Calculations on interstitial H near the interface of nitrided SiO2 on 4H-SiC(11-20) (3.8 Å into the 4H-SiC from interface 2, bonded to 1 C + 1 Si at charge +1, bonded to 3 Si at charge -1) with hybrid DFT (HSE06) (remark: one site in one model; shallow levels aren't counted) yield a stable charge state at the VBM of 4H-SiC of 1 e and a stable charge state at the CBM of 4H-SiC of -1 e.